At the r2SCAN+rVV10 level, BN(110) [F-43m] with a Fe(110) [Im-3m] overlayer (remark: this method failed a lab check: work of separation) shows a work of separation W_sep of 2.59 J m-2.
At the r2SCAN+rVV10 level, P42/mnm CrO2(100) on Fm-3m NdTe(100) shows a work of separation W_sep of 3.19 J m-2, a shortest nearest-neighbour distance across the interface of 2.09 angstrom and a ΔΦ (film relative to the substrate) of 3.32 eV.
At the r2SCAN+rVV10 with HSE06 band edges level, the NaF(100) [Fm-3m]/ZrO2(100) [Pca21] heterointerface shows a VBO (film relative to the substrate) of -2.51 eV and a CBO (film relative to the substrate) of 0.822 eV.
According to r2SCAN+rVV10 with HSE06 band edges, Fm-3m BaO(100) on R-3m KHoS2(10-11) (remark: 4f levels left out) has a VBO (film relative to the substrate) of 1.57 eV and a CBO (film relative to the substrate) of 1.61 eV.
At the r2SCAN+rVV10 level, Pmmn Cu3Al(100) on P-3m1 PtS2(0001) (remark: this method failed a lab check: work of separation) shows a work of separation W_sep of 1.15 J m-2.
At the r2SCAN+rVV10 level, K3Sb(10-10) [P63/mmc] with a PrCd(110) [Pm-3m] overlayer (remark: this method failed a lab check: work of separation) shows a work of separation W_sep of 0.648 J m-2.
At the r²SCAN level, Mg on CdSe(0001) shows an interface energy of -1.32 J m-2.
According to HSE06 with spin–orbit coupling, the GaAs0.25Sb0.75/Al0.4375Ga0.5625As0.4375Sb0.5625 heterojunction, pseudomorphic on InP(001) has a CBO (second layer relative to the first layer) of 0.280 eV, a VBO (first layer relative to the second layer) of 0.370 eV, a calculated band gap of the first layer of 0.634 eV and a calculated band gap of the second layer of 1.28 eV.